Calculated properties

Cs₄Ag₂AsSb (#38)
functional: r²SCAN
remark: doubtful
average electron effective mass: 0.42 m_0

K₂TiBr₄I₂ (#12)
functional: GGA-PBEsol
remark: doubtful
average electron effective mass: 1.58 m_0

α-cristobalite SiO2 (P41212)
functional: WC
average electron effective mass: 0.54 m_0
experimental value: SiO2 (amorphous): electron mass = 0.5 m_e (film, tunnelling effective mass, thermally grown thin oxide, Fowler-Nordheim tunnelling)

SnAt₂ (#166)
functional: r2SCAN+rVV10
average electron effective mass: 0.20 m_0

WO3 (Pm-3m), at 10 GPa
functional: HSE
remark: doubtful
average electron effective mass: 0.26 m_0
experimental value: WO3 (P21/c) at ambient pressure: electron mass = 0.9 m_e (298 K, approximate value)

C₃H₆O (#14)
functional: r2SCAN+D3(BJ)
average electron effective mass: 3.16 m_0

Ba₂LaNbO₆ (#12), under +3% shear between [010] and [100]
functional: GGA-PBEsol
average electron effective mass: 0.78 m_0

Li₃SbS₃ (#148)
functional: DFT-LDA
average electron effective mass: 1.12 m_0

GaS (#166), +2.4% uniaxial deformation along [112̄0], cell otherwise fixed
functional: rev-vdW-DF2
average electron effective mass: 0.17 m_0

LaInS₂ (#166)
functional: GGA-PBEsol
average electron effective mass: 1.18 m_0

PbGe₃O₈ (#12), ε_[010] = -1.6%, uniaxial
functional: GGA-PBEsol
average electron effective mass: 0.17 m_0

Ta2Co2AlP (I-42d)
functional: GGA-PBEsol
remark: doubtful
average electron effective mass: 1.03 m_0

wurtzite ZnTe (P63mc)
functional: WC
average electron effective mass: 0.08 m_0
experimental value: ZnTe (F-43m): electron mass = 0.12 m_e (average weighted mass)

KNaSr2Cl6 (R3), -0.8% biaxial strain in the (10-10) plane
functional: GGA-PBEsol
average electron effective mass: 0.43 m_0

Ca2ZrPdO6 (Fm-3m)
functional: OFR2
remark: doubtful
average electron effective mass: 0.38 m_0

Pb2Zn2S3Te (Amm2), on the lattice of Pb2Cd2S3Te
functional: SG4
average electron effective mass: 0.62 m_0

TeO2 (C2/c)
functional: HSE06+D3
average electron effective mass: 0.49 m_0

SiGe (#156)
functional: rVV10
average electron effective mass: 0.26 m_0

Al₄InGaP₄As₂ (#8), ε_[001] = +4.5%, uniaxial
functional: GGA-PBEsol
average electron effective mass: 0.34 m_0

Hf₂SnS₃Se₃ (#156)
functional: TASK
average electron effective mass: 0.55 m_0

Sr₂S₃ (#2)
functional: HISS
average electron effective mass: 0.43 m_0

Mg₃Nb₂Se₈ (#12)
functional: r²SCAN
remark: doubtful
average electron effective mass: 1.67 m_0

SrAlGeH (#156), +2% biaxial strain in (101̄0), no Poisson relaxation
functional: MS2
average electron effective mass: 0.26 m_0

SrNiYTaO₆ (#216)
functional: GGA-PBEsol
remark: doubtful: two programs disagree under PBEsol
average electron effective mass: 0.71 m_0

RbKSe₅ (#8)
functional: HSE
average electron effective mass: 0.39 m_0

YTaO₄ (#115)
functional: r²SCAN
remark: doubtful
average electron effective mass: 0.74 m_0

In₂MoWN₆ (#146)
functional: GGA-PBEsol
remark: doubtful
average electron effective mass: 0.80 m_0

C8H6BrN3O2 (P-1), +2.4% biaxial strain in the (001) plane, other dimensions held
functional: r2SCAN+D3(BJ)
remark: doubtful
average electron effective mass: 5.56 m_0

La₃TiO₄Cl₅ (#62), (100) plane strained biaxially by -3%
functional: r²SCAN
average electron effective mass: 2.28 m_0

CdIn2S4 (R-3m)
functional: rSCAN
average electron effective mass: 0.34 m_0
experimental value: CdIn2S4 (phase not stated): electron mass = 0.19 m_e (70 to 500 K, Hall and Seebeck effects)

Na₂NiO₂ (#71), (100) plane strained biaxially by -0.5%
functional: r²SCAN
average electron effective mass: 1.33 m_0

GeBi2Te4 (R-3m), -3.6% uniaxial strain along [11-20]
functional: DFT-LDA
remark: doubtful: the gap is so narrow that the bands may be inverted
average electron effective mass: 0.08 m_0